Calculated properties

interstitial N at the coincidence interface of B20 CoSi(001) with bcc Ta(110), one solute atom per 1.15 nm², matched at 6:15 surface cells, rotated by 1°, Ta strained by 2.7% and -3.2%; r2SCAN (remark: not checked against measurements; an idealized interface, with no sites tried inside the Ta; the host has moments that may be an artifact; the interface was relaxed in a higher electronic state; the conductor would break within itself first); bulk-to-free-surface segregation energy of an interstitial solute, bulk CoSi to CoSi fracture surface (negative ⇒ segregation favoured) -3.16 eV
B20-structured CoSi(001) / TiN(111) (N-terminated) coincidence interface containing interstitial F, one solute atom per 1.15 nm², with TiN strained 1.5% and -2.4% to fit a 6:15 surface-cell match at 0° rotation; r2SCAN (remark: not checked against measurements; an idealized interface, with no sites tried inside the TiN; may not be fully relaxed; the host has moments that may be an artifact; the interface was relaxed in a higher electronic state); free surface segregation energy, bulk CoSi interstitial site → TiN fracture surface (negative when surface-bound) -7.55 eV
interstitial N at the coincidence interface of B20 CoSi(001) with Ti(0001), one impurity atom per 1.15 nm², near-coincidence match of 6:15 surface cells, in-plane rotation 0°, misfit accommodated by straining the titanium 3.4% and -0.5%; r2SCAN (remark: not checked against measurements; an idealized interface, with no sites tried inside the Ti; the partner has distorted; the host has moments that may be an artifact; the interface was relaxed in a higher electronic state; the conductor would break within itself first); bulk-to-free-surface segregation energy of an interstitial solute, bulk CoSi to CoSi fracture surface (negative ⇒ segregation favoured) -3.16 eV